Calculated properties

Q: What does PBEsol on r²SCAN+rVV10 geometries give for a free-standing (001) slab of polar orthorhombic (Pca21) ZrO₂ with 6 cation layers (polar axis c, 1×2 cell, with 1 × (F⁻ added on the positive face and O replaced by F on the negative face) per 53 Å² cell) (remark: not checked against measurements)?
A: The E_rel of the parent crystal (reference: bulk monoclinic P21/c) is 52.3 meV per cation and the vacuum level difference between the polar faces (positive minus negative) is 0.41 eV.